Calculated properties

AlN(0001) with 3/4 ML NH$_{2}$ and 1/4 ML NH$_{3}$ on the top-layer Al atoms, reaction N-H* + Hf(NMe2)4 → N-Hf(NMe2)3* + HNMe2 (Hf(NMe2)4 = tetrakis(dimethylamido)hafnium), in-plane cell area 1.00 nm² by r2SCAN+rVV10 (remark: includes a surface proton's move; the polar slab has an unscreened field) -> length of the new Hf-N bond in the product 2.37 Å
amorphous Si$_{3}$N$_{4}$ surface with 4.3 F atoms and 4.3 NH groups per nm², reaction HfCl4 → HfCl3* + Cl* (opening one of the surface's Si-N bonds), in-plane cell area 1.16 nm² by r2SCAN+rVV10 (remark: its edge-sharing tetrahedra may be unusually reactive; one patch of a glass that a learned potential made; the slab has a lower form) -> length of the new Hf-N bond in the product 2.03 Å, length of the new Cl-Si bond in the product 2.07 Å
alpha-cristobalite SiO$_{2}$ (101) surface, single silanol coverage 4.9 /nm², reaction O-HfCl3* + N2H4 → O-HfCl2(NHNH2)* + HCl (co-reactant's ligand exchange; following O-H* + HfCl4 → O-HfCl3* + HCl; the grafted Hf is bonded to one O and one OH of the surface), in-plane supercell area 1.63 nm² by r2SCAN+rVV10 -> length of the new Hf-N bond in the product 2.00 Å, length of the new H-O bond in the product 0.98 Å